With N12, we obtain for orthorhombic AlGa2N2P (space group Imm2, #44) (remark: doubtful: the cell isn't fully relaxed) a cell volume per atom of 13.4 Å3/atom. Calculations on CdI2-type VTe2 with rVV10 yield an electronic density of states near the Fermi level (within about 0.2 eV) of 0.879 states/eV per atom, an avg. Fermi velocity v_F of 1.855 10⁵ m/s, a spin polarisation of the electronic states near the Fermi level of 74.14 % and a max. atomic spin moment m_s of 1.355 Bohr magnetons. With PET-MAD-S 1.6 (machine-learned potential), we obtain for orthorhombic Ca3SiO (space group Imma, #74) (-3.6% uniaxial strain along [010]) an E_strained − E_unstrained of 11.34 meV atom⁻¹ and a tension-positive uniaxial stress of -4.877 GPa. Calculations on cubic AlPd2Mg (space group Fm-3m, #225) with HSE06 yield an electronic density of states near the Fermi level (within about 0.2 eV) of 0.307 states/eV per atom and an avg. Fermi velocity v_F of 11.21 10⁵ m/s. With SevenNet-l3i5 (machine-learned potential), we obtain for Hf2WNi (space group P4/mmm) (on the lattice of Ti2WNi) (remark: without LO-TO splitting) a highest-frequency Γ mode without LO–TO splitting of 230 cm^-1. With GAM, we obtain for tetragonal Ta3ZrSi4Te4 (space group I4mm, #107) (+2.4% biaxial strain in the (001) plane) a computed band gap of 0.00 eV. With r²SCAN, we obtain for monoclinic PbSbO2I (space group P2_1/m, #11) a formation energy per atom of -1.26 eV atom⁻¹. With HSE06, we obtain for GeMoTe3 (space group R-3) (remark: doubtful: it includes the strain energy of another functional's geometry) a formation energy per atom of -0.14 eV atom⁻¹.